Computed values

Crystal; Symmetry; System; Theory; Remark; Result
pristine Ta(110); -; reaction HfCl4 → HfCl2* + Cl* + Cl* (in which further bonds part too), supercell area of 1.23 nm²; r2SCAN+rVV10; -; "Hf–Cl separation at the saddle point for the bond that breaks 3.87 angstrom; lower bound on the imaginary frequency along the reaction coordinate at the transition state 46 cm⁻¹; zero-point correction to the TS energy referenced to the separated reactants 0.01 eV"
surface reaction cyclo[CH(SiH)CHCHCHCH]* → (C5H5)* + SiH* over the Si-terminated (111) plane of NiSi2; -; -; optB88-vdW//rev-vdW-DF2; the same calculation in rev-vdW-DF2 missed its lab check; energy barrier for the surface reaction from the adsorbed initial state 0.45 eV
amorphous multicomponent oxide with In, Ga and Zn cations in a mole ratio of 3:1:2; -; O atom (bonded to 3 In and 1 Zn at 1.99 to 2.31 Å), defect-free, melt-quenched sample 7; r2SCAN with semicore states; "such values missed their lab check; a learned potential made the glass"; ¹⁷O quadrupole coupling C_Q (eQV_zz/h) 2.67 MHz
Si0.5Ge0.5(100), with OH on each dimer's Si and H on its Ge, on alternate sides of the row, after replacing 0.8 OH per nm² by Cl; -; reaction OH(surface) + 1/2 Cl2(g) → Cl(surface) + 1/2 O2(g) + 1/2 H2(g), cell area 1.23 nm²; RPBE//r2SCAN+rVV10; "r2SCAN+rVV10 missed its lab check on metals; one random arrangement of the alloy"; integral reaction energy at this coverage, averaged from zero coverage 1.20 eV
pristine CoSi2(111) terminated by a complete Si–Co–Si triple layer; -; "surface Co atom (bonded to 7 Si, and to N of the adsorbate; 0.2 Å below the adsorbate-free surface's top heavy atom) beside intact adsorbed N2, adsorbate coverage of 0.91 per nm²"; RPBE ΔSCF on r2SCAN+rVV10 geometries; its lab check passed, but had no case like this; Co 2p3/2 binding energy shift relative to the substrate peak 0.10 eV
gaseous OCHCHCO; -; -; PBE0-D3(BJ); -; "molecular dipole moment 2.47 D; highest occupied molecular orbital (HOMO) level -7.80 eV; theoretical HOMO-LUMO gap 5.93 eV; vibrational energy at 0 K 113.0 kJ/mol; standard molar entropy at 298 K 295 J/(mol K)"
AlN(10-10) with one NH2 adsorbed at each top-layer Al site and one H at each top-layer N site; -; "N atom (in C2H7AlN; bonded to 2 H and Al; accepting 2 H bonds from N, donating an H bond to N) of the adsorbed product of the step N-AlEt2* + NH3 → N-AlEt(NH2)* + C2H6 (earlier: AlEt3 monomer binds at N-H and loses Et as C2H6), adsorbate coverage of 1.08 per nm²"; r2SCAN ΔSCF on r2SCAN+rVV10 geometries; "not checked against measurements; the product may have lower forms"; "nitrogen 1s core-electron binding energy shift (ΔCEBE) from N bonded to 3 H in gaseous NH3 -3.83 eV; N 1s binding-energy shift excluding final-state relaxation, relative to N coordinated to 3 H in gaseous NH3 -1.28 eV; screening contribution to the N 1s binding energy shift with respect to N bound to 3 H atoms in gaseous NH3 -2.55 eV"
the gas-phase reaction SiMe3(SiH3) → SiMe3 + SiH3; -; -; a collision-limit estimate on r2SCAN-D4//PBE0-D3(BJ); not checked against measurements; "upper limit of log10 k∞ (k∞ in s⁻¹) at 200 °C -15.0; upper limit of log10 k∞ (k∞ in s⁻¹) at 300 °C -9.2; upper limit of log10 k∞ (k∞ in s⁻¹) at 400 °C -5.1"
a 5-layer stack of BN in Ab Ba Cb Ba Ab stacking; -; sites lettered from the bottom, anions in capitals; optB86b-vdW; not checked against measurements; "vdW gap d_vdW between layers 1 and 2 from the bottom (atomic plane to atomic plane) 3.275 angstrom; vdW gap d_vdW between layers 2 and 3 from the bottom (atomic plane to atomic plane) 3.248 angstrom; vdW gap d_vdW between layers 3 and 4 from the bottom (atomic plane to atomic plane) 3.248 angstrom; vdW gap d_vdW between layers 4 and 5 from the bottom (atomic plane to atomic plane) 3.275 angstrom"
amorphous InGaZnO4 with a low mass density of 4.75 g cm⁻³; -; O atom (bonded to 3 Ga at 1.85 to 1.91 Å), defect-free, melt-quenched sample 5; DFT (r2SCAN); "such values missed their lab check; a learned potential made the glass"; "¹⁷O quadrupole coupling C_Q (eQV_zz/h) 2.53 MHz; quadrupolar asymmetry 0.73"
Al(CH3)Br* → AlBr* + CH3* on Mo(110); -; -; harmonic transition-state theory on rev-vdW-DF2; "this method missed its lab check on barriers; the barrier may be far too high, as the path may not begin at the reactant's lowest pose; no saddle, as the path falls straight to the products"; log₁₀(k_−1/s⁻¹), reverse step, per site with θ = 1 for each reacting adsorbate, T = 300 °C 7.1
the gas-phase ligand exchange Zn(CH3)2 + SiH2Cl2 → Zn(CH3)Cl + SiH2ClCH3; -; -; ωB97X-D3(BJ); -; "activation entropy at 298 K and 1 bar relative to the separated reactants on the singlet surface -161.7 J/(mol K); zero-point energy correction to the activation enthalpy from separated reactants (singlet pathway) 4.8 kJ/mol"
monoclinic HfO2(001) on amorphous SiO2; -; "Hf atom (bonded to 7 O at 1.92 to 2.77 Å; 3.2 Å from the defect's centre; 0.6 Å into the monoclinic HfO2 from the interface) at interstitial H (charge -1; 1.2 Å into the monoclinic HfO2 from the interface) in a stack"; PBEsol ΔSCF on HSE06 geometries; "atoms' shifts narrowly missed their lab check; one small model of the interface; the frozen core made Hf's shifts 21% too large in test molecules"; "XPS binding-energy shift of Hf 4f from the same atom's defect-free value -0.30 eV; initial-state part of the defect-induced Hf 4f BE shift (same atom, with vs. without the defect) -0.30 eV; final-state (screening) contribution to the Hf 4f binding energy shift relative to the same atom in the defect-free structure 0.00 eV"
gaseous BiMe⁻; -; doublet, anion of: methylbismuth; ωB97X-D3(BJ); -; "charge on the Bi atom from Hirshfeld population analysis (HPA) -0.69 e; Hirshfeld fragment charge of the CH3 ligand -0.31 e; Hirshfeld atomic spin population of bismuth 0.95; methyl Hirshfeld spin population 0.05"
surface reaction Al(N(CH3)2)F(ads) → AlF(ads) + N(CH3)2(ads) on aluminum-terminated RuAl(100); -; -; harmonic transition-state theory on RPBE//rev-vdW-DF2; -; "log10 k_fwd (s⁻¹) at 200 °C 3.4; log10 k_fwd (s⁻¹) at 300 °C 5.2; log10 k_fwd (s⁻¹) at 400 °C 6.5; log₁₀(k_−1/s⁻¹), reverse step, per site with θ = 1 for each reacting adsorbate, T = 300 °C 9.5"
β-Si3N4(0001) with 6.0 NH2 and 6.0 NH per nm²; -; "etch step (*N)2(*NH)GeF + HCl(g) → (*N)2GeClF···*NH2 (HCl adding across the Ge-N back bond (to *NH); Ge in place of the reacting Si atom), 1.50 nm² cell"; HSE06-D3(BJ)//r2SCAN+rVV10 with a ωB97M-V cluster correction; not checked against measurements; product energy relative to the separated reactants 0.01 eV
addition reaction MoOF4 + SiH2Cl2 → Mo(SiH2ClO)ClF4 in the gas phase; -; -; ωB97X-D3(BJ); -; "Hirshfeld charge of the molybdenum atom in the product 1.05 e; Hirshfeld charge of the silicon atom in the product 0.43 e"
the 180° domain wall on (110) in polar orthorhombic (Pca21) ZrO2; -; with the tetragonal pattern reversed and the polar layers in register; r2SCAN+rVV10; not checked against measurements; "wall energy 156.3 mJ/m²; barrier for the whole wall to move one step with oxygen crossing the cation plane 33.3 mJ/m²; field that removes the barrier for the whole wall to move at 0 K (with oxygen crossing the cation plane) 4.1 MV/cm; polarization difference across the wall, with oxygen crossing the cation plane 132.8 μC/cm2; lattice expansion perpendicular to the wall plane -7 pm"
isolated system of two neutral rubidium atoms; -; lowest potential curve found, separated-atom asymptote set to zero; scalar-relativistic r2SCAN; not checked against measurements; interaction energy at a separation of 3.5 Å -0.094 eV
zinc-blende InAs; -; tin on the indium site; DD-RSH-CAM; this method missed its lab check; "maximum stable charge state, q_max 1 e; lowest value of q among the stable charge states 0.00 e"
GaN(0001) with H2O adsorbed on a quarter of the first-layer Ga atoms and OH on all the others; -; "Cl atom (in Cl3Hf; bonded to Hf; accepting an H bond from O; one of 3 alike) of the adsorbed product of the step O-H* + HfCl4 → O-HfCl3* + HCl, adsorbate coverage of 0.95 per nm²"; r2SCAN on r2SCAN+rVV10 geometries; "the slab has an unscreened polarization field; the surface is metastable, as it has a lower form; the product may have lower forms"; "ground-state Bader charge of Cl -0.65 e; Bader charge on core-ionised Cl, counting the hole's positive charge 0.07 e; Bader electrons gained by the adsorbate upon core-hole creation (overestimates the charge transfer) 0.18; initial-state Cl 2p3/2 CLS range over like atoms (max − min) 0.14 eV"
diamond cubic Si; -; substitutional manganese, total magnetic moment 3 μB for q = 0 and 4 μB for q = -1; hybrid DFT (HSE06); "may be a broken-symmetry spin state; such barriers missed their lab check, and real ones can be far lower"; "Marcus electron-capture barrier, q = 0 0.42 eV; non-radiative hole-capture barrier by Marcus theory, starting from charge state -1 0.64 eV"
the aqueous conversion of [Ti(C6H5O7)(OH)3]²⁻ (distorted octahedral, singlet, ligand bound by 1 alcohol O and 2 carboxyl O, protonated at carboxyl O) to [Ti(C6H4O7)(OH)2(H2O)]²⁻ (octahedral, singlet, ligand bound by 1 alcohol O and 2 carboxyl O); -; "balanced by liquid water; ligand, in any protonation state: citrate"; ωB97M-V/SMD//B3LYP-D4 with no outer waters; not checked against measurements; ΔG⦵ at 25 °C 19.3 kJ/mol
TiSi2; Cmcm; Pt on Si's site, the 4c Si site whose nearest neighbor is Si at 2.38 Å; LAK + defect scattering theory; not checked against measurements; Tr(Δρ0)/(3c) (c → 0) 57.0 μΩ cm per at.%